Computed values

According to rev-vdW-DF2, an ordered monolayer of the amine C12H27N (R-NH2 → RNH2*, R = dodecyl) on bare Ir(111) (5.24 molecules per nm², 1 per cell) (remark: not checked against measurements) has a work function of the uncoated surface of 5.79 eV.